{"compound": "hexagonal zinc monoselenide", "method": "GGA-PBE", "E_form [eV per atom]": -0.71, "experiment": "ZnSe (F-43m): formation enthalpy -163 kJ/mol"}
{"compound": "calcium hydroxide chloride", "space_group": "P6₃mc, no. 186", "method": "vdW-DF-cx", "E_form [eV per atom]": -2.25}
{"compound": "NdHg₆As", "space_group": "P4/nmm, no. 129", "method": "r²SCAN", "E_form [eV per atom]": -0.39}
{"compound": "Mg2Fe3Ge", "space_group": "R-3m", "method": "GGA-PBE", "E_form [eV per atom]": -0.07}
{"compound": "TlCa₂BiO₆", "space_group": "P2₁/c, no. 14", "method": "r²SCAN", "E_form [eV per atom]": -1.89}
{"compound": "K2RhO3", "space_group": "Cmcm", "method": "r²SCAN", "E_form [eV per atom]": -1.18}
{"compound": "CaNiCo3O8", "space_group": "R-3m", "method": "r²SCAN+U", "E_form [eV per atom]": -1.38}
{"compound": "diantimony tritelluride", "space_group": "Pmm2, no. 25", "method": "r²SCAN+D4", "E_form [eV per atom]": 0.03, "experiment": "Sb2Te3 (rhombohedral, R-3m): formation enthalpy -56.5 kJ/mol, or -0.117 eV/atom (298 K)"}
{"compound": "Fe₂GeO₅", "space_group": "P1, no. 1", "method": "r²SCAN+U", "E_form [eV per atom]": -1.75}
{"compound": "KZnN", "space_group": "P6₃/mmc, no. 194", "method": "r²SCAN", "E_form [eV per atom]": -0.03}
{"compound": "AlSiTe₃", "space_group": "P3̄1m, no. 162", "method": "r²SCAN", "E_form [eV per atom]": -0.34}
{"compound": "PbHgIn₂Se₄", "space_group": "I422, no. 97", "method": "HSEsol", "E_form [eV per atom]": -0.45}
{"compound": "brucite (Mg(OH)2)", "space_group": "P-3m1", "method": "GGA-PBE", "E_form [eV per atom]": -1.72, "experiment": "formation enthalpy -924.54 kJ/mol (298.15 K)"}
{"compound": "Mn₂Cr₅O₁₂", "space_group": "Cc, no. 9", "method": "r²SCAN+U", "E_form [eV per atom]": -2.08}
{"compound": "Li₃La₃Bi₄", "space_group": "I4̄3d, no. 220", "method": "r²SCAN+rVV10", "E_form [eV per atom]": -0.89}
{"compound": "MgCoMnF6", "space_group": "Pnc2", "method": "r²SCAN+U", "E_form [eV per atom]": -3.04}
{"compound": "Be₂(BO₃)Br", "space_group": "R3, no. 146", "method": "r²SCAN+rVV10", "E_form [eV per atom]": -2.47}
{"compound": "NaLiSiO₃", "space_group": "Cc, no. 9", "method": "r²SCAN", "E_form [eV per atom]": -2.64}
{"compound": "KCd4Pb", "space_group": "Cmcm", "method": "r²SCAN", "E_form [eV per atom]": -0.11}
{"compound": "CdI2-type germanium(II) iodide", "method": "r²SCAN+D4", "E_form [eV per atom]": -0.31, "experiment": "formation enthalpy -88.002 kJ/mol (298 K)"}
{"compound": "ReSbO₆", "space_group": "R3̄, no. 148", "method": "r²SCAN", "E_form [eV per atom]": -1.50}
{"compound": "NaLi3Pt2Bi2", "space_group": "P-4m2", "method": "r²SCAN", "E_form [eV per atom]": -0.49}
{"compound": "Li₂Y₄NiO₈", "space_group": "C2/m, no. 12", "method": "r²SCAN+rVV10", "E_form [eV per atom]": -3.03}
{"compound": "Zn₂NI", "space_group": "I4̄2d, no. 122", "method": "r²SCAN", "E_form [eV per atom]": -0.32}
{"compound": "tetragonal spinel zinc manganese oxide", "method": "r²SCAN+rVV10", "E_form [eV per atom]": -2.04, "experiment": "formation enthalpy -1337 kJ/mol, or -1.9796 eV/atom (hetaerolite, 298.15 K)"}
{"compound": "CsVI₃", "space_group": "P6₃/mmc, no. 194", "method": "HSE06+D3", "E_form [eV per atom]": -1.36}
{"compound": "Y2CoCrO6", "space_group": "P21/c", "method": "r²SCAN", "E_form [eV per atom]": -2.91}
{"compound": "Bi2O3", "space_group": "C2/c", "method": "r²SCAN+rVV10", "E_form [eV per atom]": -1.30, "experiment": "Bi2O3 (P21/c): formation enthalpy -573.9 kJ/mol, or -1.19 eV/atom"}
{"compound": "Ti₂MoB₂", "space_group": "P4/mbm, no. 127", "method": "r²SCAN", "E_form [eV per atom]": -0.72}
{"compound": "iron(III) oxide bromide", "space_group": "Pmmn, no. 59", "method": "r²SCAN+rVV10", "E_form [eV per atom]": -1.25}
{"compound": "Ni3SeO8", "space_group": "R-3m", "method": "r²SCAN+rVV10", "E_form [eV per atom]": -0.83}
{"compound": "Ba₂IrC₂", "space_group": "Pnma, no. 62", "method": "GGA-PBE", "E_form [eV per atom]": 0.08}